First-principles data

densified SiO2 glass, one triplet O2 molecule; r2SCAN+rVV10 (remark: not checked against measurements; the glass is a bond-switching model; the search can miss sites where the gas takes an electron or reacts; in some cells a lower path may be missing); median percolation barrier for permeation through 5 glass cells, each measured from the free gas: 1.50 eV; zero-point-corrected permeation barrier (maximum along the most favorable pathway through the glass, referenced to the isolated gas-phase species, median of 5 simulation cells): 1.56 eV; energy barrier for diffusion along the easiest path through the glass (highest point minus lowest-energy site, median of 5 supercells): 1.62 eV; zero-point-corrected migration barrier (maximum along the most favorable pathway through the glass, referenced to the deepest site, median of 5 simulation cells): 1.65 eV
thermal ALD of CuAl2 on Al-terminated θ-CuAl2(001) from Cu(hfac)(vtms), then Al(CH3)2Cl, then H2, doses: 10 Pa for 2 s then 100 Pa for 10 s then 100 Pa for 10 s, with 5 s purges, hfac: hexafluoroacetylacetonate, vtms: vinyltrimethylsilane, SiC5H12; a mean-field microkinetic model on rev-vdW-DF2 (worse than guessing on published processes) (remark: this model missed its lab check; the model has no sink for the precursor's carbon, so any that stays limits growth; saturation is unsure, as dense layers rebuild the surface; no growth of CuAl2, with solid Al2O3 favoured; that may be false, as this functional puts deposition too far uphill; the co-reactant alone keeps depositing its own metal; not yet steady); net number of Al atoms deposited per unit area per cycle at 400 °C: 0.041 atoms/nm²; net number of Cu atoms deposited per unit area per cycle at 400 °C: 0.040 atoms/nm²
aqueous species Zr(NO3)(OH)(H2O)5²⁺, dodecahedral, singlet, ligand bound by 2 O; ligand, in any protonation state: nitrate; ωB97M-V/SMD//B3LYP-D4 with no outer waters; energy of the highest occupied molecular orbital: -11.566 eV; LUMO energy (may be a diffuse state): 0.071 eV; continuum solvation energy: -1019.5 kJ mol⁻¹; μ about the COM: 20.83 D
Ti on Mo's site beside an adatom of H in free-standing monolayer 2H-MoS2; r2SCAN+rVV10 (remark: the same atoms are lower as another defect; such values missed their lab check); (+/0) donor level above the valence band: -0.17 eV; donor ionization energy (+/0): 1.94 eV; (+1/0) charge transition level relative to the vacuum level: -6.33 eV; acceptor ionization energy (0/−): 0.74 eV; (0/−) acceptor level below the conduction band: 1.03 eV; (0/-1) charge transition level relative to the vacuum level: -5.42 eV
the Σ17 (410)[001] symmetric tilt grain boundary in rock-salt ZrN; DFT-PBEsol (remark: not checked against measurements); work of separation: 1.69 J/m²
bcc Mo, In_Mo center; DFT-r2SCAN (remark: the same calculation in PBEsol missed its lab check); V_rel: 3.8 Å3; slope of the defect formation energy versus biaxial strain in the (110) plane (tensile positive): -72 meV/%; strain coefficient of the formation energy for uniaxial stress along [100], tension positive: -33 meV/%
gas-phase DEA reaction CH2Br2 + e⁻ → CHBr2⁻ + H; ωB97M-V//ωB97X-D3(BJ) (remark: not checked against measurements); thermodynamic threshold energy at 0 K: 2.44 eV
rhombohedral ZnInGaO4 [No. 160], Cr_i center; DD-RSH-CAM (remark: the guest may have taken a host atom's site; this charge state isn't settled); closest chromium–oxygen distance, charge state +6: 1.60 Å; closest chromium–oxygen distance, charge state +4: 1.75 Å
cubic LiAl [No. 227], random vacancies on the Al sublattice, 6.2 defects per 100 lattice sites, i.e. 12% of the Al sublattice; DFT-PBEsol (remark: many defects may have changed form on relaxing); closest Al···Al contact: 2.56 Å; d_min(Al–Li): 2.63 Å; closest Li···Li contact: 2.57 Å
SiClCH3 adsorbed on Ni-terminated δ-Ni2Si(100) (axes b < a < c); rev-vdW-DF2 (remark: some starts fell apart, so it may be short-lived); net Bader charge of the adsorbate: 0.18 e; ΔΦ_ads at an area of 1.05 nm² per adsorbate: -0.15 eV; upper end of the adsorbate's harmonic vibrational spectrum: 3030 cm⁻¹
the gas-phase reaction [Sc(OH)3]2 → 2 Sc(OH)3; ωB97M-V//PBE0-D3(BJ) (remark: not checked against measurements; unsure, as CCSD(T) disagrees); ΔH_diss(298 K): 263.8 kJ mol⁻¹; Gibbs free energy of reaction at 298 K and 1 bar: 211 kJ mol⁻¹; Gibbs free energy of reaction at 500 K and 1 bar: 174 kJ mol⁻¹; Gibbs free energy of reaction at 700 K and 1 bar: 137 kJ mol⁻¹
aminated monoclinic HfO2(001), with 3.8 bridging NH2 and 3.8 bridging OH per nm², after adsorbing 3.8 HF per nm², 1.05 nm² cell; r2SCAN+rVV10 (remark: a rebuilt layer, which a real surface needn't reach; from a provisional projection; the starting surface has a lower form); average H–N ICOHP of added H bonded to 1 N: -8.86 eV; mean ICOBI per H–N bond, added H with 1 N neighbours: 0.85
a-InGaZnO (In:Ga:Zn = 2:2:1), O atom (of a hydroxyl; neighbours Zn at 2.05 Å (which has 4 O), In at 2.21 Å (5 O), Zn at 2.21 Å (5 O); H at 0.986 Å; 0.99 Å from the defect) at interstitial H (charge -1; as a hydroxyl; nearest metals Zn at 2.5 Å, In at 2.7 Å, In at 2.8 Å, Ga at 2.9 Å and Zn at 2.9 Å); r2SCAN ΔSCF (remark: a learned potential made the glass; it may ionize in a larger cell; metals trap two of the electrons, and in HSE06 such forms are almost never as stable as charge +1; includes a lasting rearrangement of the glass; without the cell's charged background, about 0.2 eV higher per unit of positive charge); O 1s core-level shift (CLS) from the mean O binding energy in the pristine film: 1.33 eV
β-Si3N4(0001) with 6.0 NH2 and 6.0 NH per nm², reaction N-H* + Ta(NtBu)(NEt2)3 → N-Ta(NtBu)(NEt2)2* + HNEt2 (first ligand exchange), 1.50 nm² cell; transition-state theory on rev-vdW-DF2//r2SCAN+rVV10 (remark: r2SCAN+rVV10 missed its lab check on barriers); log10 k (s⁻¹) for barrier crossing from the adsorbed state, 100 °C: -5.6; log10 k (s⁻¹) for barrier crossing from the adsorbed state, 200 °C: -1.7; log10 k (s⁻¹) for barrier crossing from the adsorbed state, 300 °C: 0.8; log10 k (s⁻¹) for barrier crossing from the adsorbed state, 400 °C: 2.6
Nb(NtBu)(NEt2)3 adsorbed on bare Cu(111), adsorbed without dissociation, 0.67/nm²; r2SCAN+rVV10; shortest interfacial H-Cu bond, adsorbate H to substrate Cu: 2.01 Å; largest change in Nb-N bond length on adsorption: 0.059 Å; largest change in C-H bond length on adsorption: 0.036 Å; largest change in C-N bond length on adsorption: -0.018 Å
gas-phase dissociative ionization e⁻ + MoCl(NMe2) → Mo(NMe2) + Cl⁺ + 2 e⁻; ωB97M-V//ωB97X-D3(BJ) (remark: not checked against measurements); thermodynamic threshold energy at 0 K: 17.58 eV
diamond cubic Si, Ga_Si–Sn_Si center, charge 0, spin 1/2, about C3v symmetry, nucleus: Sn with 3 Si at 2.53 Å and 1 Ga at 2.66 Å, part of the defect and with the most spin; PBEsol on HSE06 geometries (remark: probably depends on the cell's size; the isotropic part lacks core polarization); isotropic component of the tin-119 hyperfine tensor: -150 MHz; anisotropic part (A∥ − a)/2 of the ¹¹⁹Sn hyperfine interaction: -129 MHz
gas-phase dissociation Zr(OtBu) → Zr + OtBu; ωB97M-V//ωB97X-D3(BJ) (remark: not checked against measurements; an atom's spin-orbit lowering may be too small); D_0: 4.88 eV
bare CoSi2(111), ending in a Si-Co-Si trilayer, C atom (in C2H5; bonded to 2 H and C, and to Si of the surface; one of 2 alike) of reacted AlEt3 (split into C2H5Al (on Co and Si) and 2 × C2H5 (on Si)), coverage 0.91 per nm²; PBEsol ΔSCF on r2SCAN+rVV10 geometries (remark: its lab check passed, but had no case like this; other products may be lower); BE(C 1s) relative to the Fermi edge with single-line experimental calibration: 283.52 eV
rutile SnO2 [#136], erbium dopant on a tin site; DD-RSH-CAM (remark: a lower state may be missing; a further charge may be stable; this method missed its lab check); lower end of the stable charge-state range: -1 e
amorphous WO3, OH coverage 4.1 nm⁻² (native WOx model), tricarbonyl(trimethylenemethane)ruthenium adsorbed on a full inhibitor layer of (dimethylamino)trimethylsilane (bound by SiMe3(NMe2) + H* → SiC3H9* + C2H7N; 2.7 per nm²), less one molecule per cell,, 1.46 nm² slab cell, gas phase at 10 Pa; transition-state theory on rev-vdW-DF2//r2SCAN+rVV10 (remark: not checked against measurements; one patch of a glass that a learned potential made; with estimated vibrations); log₁₀ of the equilibrium fractional surface coverage of the undissociated molecule at 250 °C, reactions excluded: -8.3
gas-phase reaction ZnCl(NEt2) → ZnCl + NEt2; PBE0-D3(BJ); d_reactant(Zn-N), leaving ligand: 1.798 Å; sum of Wiberg-Mayer bond orders to the leaving ligand: 0.54; relaxed force constant of the dissociating bond: 356 N/m; total Bader charge of the departing ligand in the reactant complex: -0.48 e; vertical electronic dissociation energy (unrelaxed fragments): 286 kJ mol⁻¹
Si dangling bond back-bonded to three N atoms near the interface of Si3N4 on the polar faces of Al0.25Ga0.75N, 5.1 Å into the amorphous Si3N4 from interface 2, the N face, (000-1), of Al0.25Ga0.75N against Si3N4, total charge 0, reaction: Si• + HF → Si-F + H; RPBE (remark: one path at one site in one model; the start was held apart, and is no minimum; the path dips below its start; not checked against measurements); ΔE = E_final − E_initial: -0.10 eV
cleavage of the PF2–O bond in gas-phase POF2; B2GP-PLYP-D3(BJ)//ωB97X-D3(BJ) (remark: not checked against measurements); D_0: 5.06 eV
near-interface O vacancy with N incorporated in an amorphous Al2O3/bixbyite In2O3(001) stack, a-Al2O3 side of interface 1, d = 5.2 Å; HISS (remark: one site in one model; a nearby site is lower; a lower state of another sort isn't counted; a lower structure may be missing; the passivant doesn't stay bonded at the defect; includes a wider rearrangement of the stack; not checked against measurements); binding energy E_B of N (free-atom reference, ε_F = E_VBM of cubic bixbyite In2O3, positive for exothermic binding): 9.94 eV; binding energy relative to an isolated N atom with the Fermi level at midgap of bixbyite In2O3 (positive = bound): 6.40 eV
the gas-phase ion-pair formation e⁻ + BH2(OiPr) → BH(OiPr)⁺ + H⁻ + e⁻; CCSD(T)//ωB97X-D3(BJ) (remark: not checked against measurements); thermodynamic threshold energy at 0 K: 9.69 eV
B2H6 on the TiN(111) surface passivated by 1 ML of oxygen in the next nitrogen lattice sites, a third of it O-H groups and the rest bare O, adsorbed without dissociation, 1.08/nm²; vdW-DF2 (remark: not checked against measurements; an idealized termination); adsorption energy (negative if bound): -0.34 eV
lone Hf atom on a substrate-free h-BN monolayer having a single vacancy at an B site; rev-vdW-DF2 on r2SCAN+rVV10 geometries (remark: the same calculation in r2SCAN+rVV10 missed its lab check); binding strength at the deepest site, measured from the isolated atom (positive if bound): 12.50 eV; transition-state energy for penetration relative to the free atom: -10.37 eV; relative energy of the deepest site (zero: adatom on pristine sheet): -11.72 eV; transition-state energy for passing through the sheet, relative to an adatom on the pristine sheet: -9.60 eV
a-InGaZnO (In:Ga:Zn = 4:2:3), Ga atom (bonded to 4 O; 2.84 Å from the defect) at interstitial H (charge -1; as H on metal; nearest metals In at 1.9 Å, In at 1.9 Å, Ga at 2.8 Å, Ga at 2.9 Å and In at 3.2 Å); LAK on r2SCAN geometries (remark: such values missed their lab check; a learned potential made the glass; usually not the lowest form at this charge); ⁷¹Ga quadrupolar coupling constant C_Q: -17.7 MHz
an extra Na atom in amorphous Na2Si2O5, charge +1, mean over cells; RPA on r2SCAN's orbitals (remark: not checked against measurements; a learned potential made the glass; from 1 of 2 cells); change from r2SCAN in the barrier to migrate 10 Å from the lowest site: 0.05 eV
adsorbate-free Rh(111), surface Rh atom (bonded to 9 Rh, and to S of the adsorbate; 0.1 Å above the adsorbate-free surface's top heavy atom; one of 2 alike) beside intact adsorbed SO2, θ = 1.01 nm⁻²; r2SCAN ΔSCF on r2SCAN+rVV10 geometries; BE(Rh 3d5/2) relative to the Fermi edge with single-line experimental calibration: 307.08 eV; ΔE_B(Rh 3d5/2) relative to the substrate line: -0.14 eV; Rh 3d5/2 CLS in the initial-state approximation, relative to the substrate peak: -0.39 eV; Rh 3d5/2 XPS shift due to final-state effects, measured from the substrate's own peak: 0.25 eV
the reaction Ru(EtCp)2* + H* → Ru(EtCp)* + EtCpH* on Ru(10-15), EtCpH: 1-ethylcyclopentadiene; harmonic transition-state theory on rev-vdW-DF2 (remark: this method missed its lab check on barriers; the saddle is only one stage's, and another may be higher; DFT didn't follow the whole path); log10 of the forward rate constant in s⁻¹ at 200 °C, per site at unit coverages: -0.7; log10 of the forward rate constant in s⁻¹ at 300 °C, per site at unit coverages: 1.5; log10 of the forward rate constant in s⁻¹ at 400 °C, per site at unit coverages: 3.1; base-10 logarithm of the per-site reverse rate constant in s⁻¹ at 300 °C and unit coverages: -12.8